Computed values

intermetallic La₂AgAu₃Sn₄ [P-4m2, tetragonal]
functional: r²SCAN
enthalpy of formation: -0.62 eV/atom

sodium gallium chromium oxide (Na₃GaCr₃O₈) [R-3m, rhombohedral]
functional: r2SCAN+U
nearest-neighbour bond length d(Cr–O): 1.97 Å
nearest-neighbour bond length d(Ga–O): 1.99 Å
nearest-neighbour bond length d(Na–O): 2.36 Å

thallium mercury ruthenium chloride (TlHgRuCl₆) [C2, monoclinic]
functional: r2SCAN+rVV10
size of the spin moment per ruthenium atom with spin-orbit interaction included: 0.71 μ_B
net spin moment with SOC: 0.99 μB per formula unit

Ba2GePo2S2 [P21/m]
functional: r2SCAN+rVV10
average Bader volume of Ba: 27.7 Å^3
average Bader volume of Ge: 17.1 Å^3
average Bader volume of Po: 48.5 Å^3
average Bader volume of S: 29.8 Å^3